Simulation summary

| compound | space group | case | functional | remark | result |
|---|---|---|---|---|---|
| Ti₂AlC MAX phase | - | N substitutional on C (NC), 1 in every 8 substituted | vdW-DF2 | - | mean density of states in a window of roughly ±0.4 eV centred on E_F 0.413 states/eV per atom |
| Z-phase NbCrN | - | Hf substitutional on Nb (HfNb), 1 in every 8 substituted | r2SCAN+SOC | - | mean density of states in a window of roughly ±0.4 eV centred on E_F 0.348 states/eV per atom |
| SrIn₅ | F-43m, No. 216 | Cd substitutional on In (CdIn) (6-fold site), 1 in every 20 substituted | PBEsol | doubtful | mean density of states in a window of roughly ±0.4 eV centred on E_F 0.529 states/eV per atom |
| MgRuRhSi | F-43m | Sn substituting for Si, 1 in 8 | HSE06 | - | mean density of states in a window of roughly ±0.4 eV centred on E_F 0.228 states/eV per atom |
| Ag₂MnSbSe₄ | Pmn2₁, No. 31 | - | r2SCAN | - | mean density of states in a window of roughly ±0.4 eV centred on E_F 0.224 states/eV per atom; spin polarization near the Fermi level 21.08 %; max. atomic spin moment m_s 4.250 Bohr magnetons |
| TaIrSi | Pnma | Zr substituting for Ta, 1 in 8 | TM | - | mean density of states in a window of roughly ±0.4 eV centred on E_F 0.347 states/eV per atom |
| Ca2Pt3AuGe4 | C222 | In substituting for Ge (site 1 of 3), 1 in 12 | LDA | - | mean density of states in a window of roughly ±0.4 eV centred on E_F 0.440 states/eV per atom |
| SrPtZn | P4/nmm | neutral Sr-on-Zn antisite, 24-atom cell | v2-sregTM | - | mean density of states in a window of roughly ±0.4 eV centred on E_F 0.380 states/eV per atom |
| AuAg₁₄Zn | Amm2, No. 38 | neutral Zn-on-Ag antisite (ZnAg) (site 1 of 7), 32-atom host supercell | PBEsol | - | mean density of states in a window of roughly ±0.4 eV centred on E_F 0.260 states/eV per atom |
| HfRh6Al5 | C2/m | neutral Al vacancy (site 2 of 3), 36-atom cell | r2SCAN | - | mean density of states in a window of roughly ±0.4 eV centred on E_F 0.277 states/eV per atom |
| L12 NbRh₃ | - | Sn substitutional on Nb (SnNb), 11.1% Sn-doped | PBEsol | - | mean density of states in a window of roughly ±0.4 eV centred on E_F 0.653 states/eV per atom |
| Ni₂Cu₃Al₃ | P-62m, No. 189 | - | HSE06 | - | mean density of states in a window of roughly ±0.4 eV centred on E_F 0.224 states/eV per atom |
| V2CoPd | P4/mmm | - | r2SCAN | - | mean density of states in a window of roughly ±0.4 eV centred on E_F 0.988 states/eV per atom |
| Ti₂WGe₂ | P4/mbm, No. 127 | - | r2SCAN+SOC | - | mean density of states in a window of roughly ±0.4 eV centred on E_F 0.398 states/eV per atom |
| Ta4N5 | I4/m | Pb substituting for Ta, 1 in 16 | HSE06 | - | mean density of states in a window of roughly ±0.4 eV centred on E_F 0.158 states/eV per atom |
| W₃Mo₂Si₁₀ | I4/mmm, No. 139 | - | mBEEF | - | mean density of states in a window of roughly ±0.4 eV centred on E_F 0.102 states/eV per atom |
| NbCr₆Ge₆ | P6/mmm, No. 191 | - | LDA | - | mean density of states in a window of roughly ±0.4 eV centred on E_F 1.001 states/eV per atom |
| Nb₃W₂Mo | P4/mmm, No. 123 | - | WC | - | mean density of states in a window of roughly ±0.4 eV centred on E_F 0.726 states/eV per atom |
| W₂RuB₂ | P4/mbm, No. 127 | neutral Ru-on-W antisite (RuW), 30-atom host supercell | LAK | - | mean density of states in a window of roughly ±0.4 eV centred on E_F 0.470 states/eV per atom |
| Ba₂Pd₅B₄ | C2/m, No. 12 | C substitutional on B (CB) (9-fold site), 1 in every 12 substituted | PBEsol | - | mean density of states in a window of roughly ±0.4 eV centred on E_F 0.275 states/eV per atom |
| KReBr₆ | R-3, No. 148 | Ru substitutional on Re (RuRe), 1 in every 4 substituted | r2SCAN | doubtful | mean density of states in a window of roughly ±0.4 eV centred on E_F 0.456 states/eV per atom; total spin moment m_s of the cell 8.994 Bohr magnetons; max. atomic spin moment m_s 1.970 Bohr magnetons |
| MgY₂CrB | P4/mmm, No. 123 | - | PBEsol | - | mean density of states in a window of roughly ±0.4 eV centred on E_F 0.858 states/eV per atom; spin polarization near the Fermi level -20.01 %; Hill-averaged shear modulus G_H 42.35 GPa; aggregate Young's modulus Y (VRH) 105.7 GPa; elastic tensor component C11 163.5 GPa; elastic tensor component C12 5.40 GPa |
| In₃Se₄ | R-3m, No. 166 | Pt substitutional on In (PtIn) (6-fold site), 1 in every 12 substituted | rVV10 | - | mean density of states in a window of roughly ±0.4 eV centred on E_F 0.178 states/eV per atom |
| FeTeSe | P2/m, No. 10 | neutral He at an interstitial site (Heᵢ), 24-atom host supercell | PBEsol | - | mean density of states in a window of roughly ±0.4 eV centred on E_F 0.414 states/eV per atom |